Calculated properties

HSE06 predicts that an Ir substitutional on Pd (IrPd) in MgAgAs-type ErPdSb (1 of 8 replaced) has a spin polarisation near the Fermi level of -7.99 %, a total magnetization of the cell of 24.07 μB and a largest local spin magnetic moment μ<sub>spin</sub> of 3.019 μB. r²SCAN predicts that P substituting for O (site 1 of 3) in Mg5ZnO6 (P-4m2) (1 in 12) has a total magnetization of the cell of 1 μB and a largest local spin magnetic moment μ<sub>spin</sub> of 0.342 μB. PBEsol gives the (110) surface of Al2SiS (I-42d) (11.7 Å film) a CBM depth below vacuum of 4.5 eV. DD-r2SCANH predicts that a neutral F monovacancy (VF) in Cs<sub>2</sub>CdNiF<sub>6</sub> (Fm-3m) (30-atom supercell) (remark: not the ground state) has a theoretical maximum bandgap in the neighbourhood of the Fermi energy of 3.994 eV, a theoretical HOMO-LUMO gap of 1.861 eV, a total magnetization of the cell of 5 μB and a largest local spin magnetic moment μ<sub>spin</sub> of 1.849 μB. r2SCAN+SOC predicts that a Nb substitutional on vanadium (Nb<sub>V</sub>) in A15 V<sub>3</sub>Pt (Pm-3n) (1 of 24 replaced) has a DOS within ~0.4 eV of E<sub>F</sub> of 1.137 states/eV per atom. HSE06 gives Sr<sub>2</sub>Pt<sub>4</sub>Zn<sub>3</sub>In (P-4m2) a DOS within ~0.4 eV of E<sub>F</sub> of 0.281 states/eV per atom. HSE06 gives Al₄Mn₃O₁₂Y (Im3̄) (remark: not the ground state) a Poisson's ratio from the Hill-averaged bulk and shear moduli of 0.235, a longitudinal wave velocity of the polycrystalline aggregate of 9.284 km s⁻¹, an isotropic aggregate V<sub>S</sub> of 5.463 km s⁻¹ and a Debye characteristic temperature from elastic data of 861.5 K. LDA predicts that the (100) surface of CoSn4 (P4/nbm) (6.2 Å film) has a total magnetic moment per atom of 0.1 μ_B/atom. MS-B86bl predicts that the (101) facet of L10 NbIr (9.1 Å thick) (remark: doubtful: the cells may differ in a second way, such as a distortion that only some of them made, so their differences needn't come from the stated change) has a DOS within ~0.2 eV of E<sub>F</sub> of 0.873 states/eV per atom. r2SCAN+rVV10 gives the (101) facet of CoSn<sub>2</sub> (I4/mcm) (4.1 Å thick) a DOS within ~0.2 eV of E<sub>F</sub> of 0.447 states/eV per atom, a spin polarisation near the Fermi level of -9.64 % and a largest local spin magnetic moment μ<sub>spin</sub> of 1.409 μB. HSE06 predicts that the (11-20) facet of MgB (R-3m) (9.4 Å thick) has a theoretical bandgap energy of 0.0 eV. PBEsol predicts that AuCo₃N (Pm3̄m) has a DOS within ~0.4 eV of E<sub>F</sub> of 1.060 states/eV per atom, a spin polarisation near the Fermi level of -66.23 % and a largest local spin magnetic moment μ<sub>spin</sub> of 1.340 μB.